* cubic YNi4In in F-43m: DFT (r2SCAN) density of states within about 0.4 eV of the Fermi level 0.746 states/eV per atom
* hexagonal Cu12InGaSn2 in P-6m2: r2SCAN-L density of states within about 0.4 eV of the Fermi level 0.292 states/eV per atom
* orthorhombic Nb2NiSi2 in Immm, vanadium incorporated on the niobium sublattice, 12.5% V substitution: DFT (r2SCAN) density of states within about 0.4 eV of the Fermi level 0.349 states/eV per atom
* trigonal Zr3Ti3CoSe2 in P31m: DFT (r2SCAN) density of states within about 0.4 eV of the Fermi level 0.748 states/eV per atom